Simulation summary

DFT (r2SCAN) predicts that Y3Pd4 (R-3, rhombohedral) (r2SCAN structure) has a ballistic-limit conductance per cross-sectional area, current crossing the (0001) plane of 0.319 ×10¹⁵ S/m², a ballistic-limit conductance per cross-sectional area, current crossing the (10-10) plane of 0.285 ×10¹⁵ S/m², a ballistic-limit conductance per cross-sectional area, current crossing the (11-20) plane of 0.286 ×10¹⁵ S/m² and a ballistic-limit conductance per cross-sectional area, current crossing the (10-11) plane of 0.309 ×10¹⁵ S/m².
LAK on r2SCAN geometries predicts that an O atom (bonded to 4 In at 2.16 to 2.34 Å) in amorphous ternary oxide containing indium and zinc in a mole ratio of 5 to 1 (defect-free, quenched sample 1) (remark: such values missed their lab check; a learned potential made the glass) has a ¹⁷O quadrupolar coupling constant C_Q of 0.98 MHz.
transition-state theory on RPBE//r2SCAN+rVV10 gives the reaction C2H2(g) → C2H2* (addition to dangling bonds; one C atom bonds to the bare site) at a bare C atom on otherwise H-passivated 4H-SiC(000-1) (a neighbouring C bears H, 0.98 nm² cell) (remark: r2SCAN+rVV10 missed its lab check on barriers) a log10 r (r in s⁻¹ per free site), from the gas phase at 1 Torr and 1100 °C of 2.1, a log10 r (r in s⁻¹ per free site), from the gas phase at 1 Torr and 1350 °C of 2.5 and a log10 r (r in s⁻¹ per free site), from the gas phase at 1 Torr and 1600 °C of 2.7.
r2SCAN+rVV10 predicts that a surface Al atom (bonded to 3 N, and to Cl of the adsorbate; 0.1 Å below the adsorbate-free surface's top heavy atom) beside reacted SiH2Cl2 (split into ClH2Si (on Al and N) and Cl (on Al)) on clean (10-10)-oriented AlN surface (coverage 1.08 per nm²) (remark: other products may be lower) has a min. Al-N bond distance of 1.77 angstrom, a longest Al–N bond length of 1.88 angstrom and a r(Al_surf–Cl_ads) of 2.28 angstrom.
harmonic transition-state theory on r2SCAN+rVV10//rev-vdW-DF2 gives the reaction Ru(acac)2(CO)2* → Ru(acac)(CO)2* + acac* on Ru(0001) (acac: acetylacetonate) (remark: the same calculation in rev-vdW-DF2 missed its lab check on barriers; DFT didn't follow the whole path) a lg(k_fwd/s⁻¹) at 200 °C of 5.0, a lg(k_fwd/s⁻¹) at 300 °C of 6.5, a lg(k_fwd/s⁻¹) at 400 °C of 7.6, a log10 of the reverse rate constant in s⁻¹ at 300 °C, per site at unit coverages of -7.0 and a log10 of the reactive sticking coefficient at 300 °C of 0.0.
hybrid DFT (HSE06) gives the Nb_Si defect in Si (charge 0, spin 1/2, about D2d symmetry, nucleus: Si with 4 Si at 2.34 to 2.36 Å, 3.88 Å from the atom with the most spin, mean of 8 alike) a ∫(ρ↑ − ρ↓) dV over the atom's Voronoi cell of 0.010 electrons, an atomic s spin population ρ_s (PAW sphere) of 0.003 electrons and a N_p↑ − N_p↓ in the atom's PAW sphere of 0.003 electrons.
ωB97M-V//PBE0-D3(BJ) predicts that the gas-phase reaction MoF6 → MoF5 + F (remark: may be wrong, to judge by measurements) has a reaction enthalpy for bond cleavage at 298 K of 346.9 kJ/mol, a reaction Gibbs free energy at 298 K and 1 bar of 296 kJ/mol, a reaction Gibbs free energy at 500 K and 1 bar of 261 kJ/mol and a reaction Gibbs free energy at 700 K and 1 bar of 227 kJ/mol.
dielectric-dependent range-separated hybrid r2SCAN predicts that Mo on W's site beside O on Se's site in free-standing monolayer 2H-WSe2 (remark: such values missed their lab check) has a charge-state transition level (0/-1) referenced to the VBM of 2.46 eV, a charge-state transition level (0/-1) under the CBM of 0.12 eV and a (0/-1) transition level referenced to vacuum of -3.31 eV.
r2SCAN+rVV10 gives Ga-substituted wurtzite Al0.67Sc0.33N (8.33% cation-site substitution) ((0001) film at -1% biaxial strain, one quasi-random Al28Sc16Ga4N48 cell) a cell volume normalised by the number of cation sites of 23.01 Å3, a c/a of 1.572, a ⟨u⟩ of 0.3883 and an in-plane film stress, averaged over the two in-plane directions (tensile > 0) of -3.1 GPa.
ωB97M-V//ωB97X-D3(BJ) gives the gas-phase dissociation NbOBr2⁺ → NbBr2⁺ + O (remark: not checked against measurements) a 0 K dissociation energy of 6.56 eV.
RPBE//rev-vdW-DF2 gives SiCl3CH2CHCH2 adsorbed at the (011) face of PtSi with Si termination (axis convention b < a < c) (remark: the same calculation in rev-vdW-DF2 missed its lab check) an adsorbate binding energy (negative = attractive) of -0.74 eV and a formation energy ΔE_f with respect to gaseous CH4, SiH4, HCl and H2 of 0.39 eV.
DFT (r2SCAN) gives an In atom (bonded to 6 O at 2.06 to 2.42 Å) in amorphous InGaZnO4 of low density (5.53 g/cm³) (defect-free, quenched sample 7) (remark: such values missed their lab check, which had only other elements; a learned potential made the glass) a quadrupole coupling constant C_Q of ¹¹⁵In of -227 MHz and an asymmetry η_Q of the quadrupole coupling tensor of 0.58.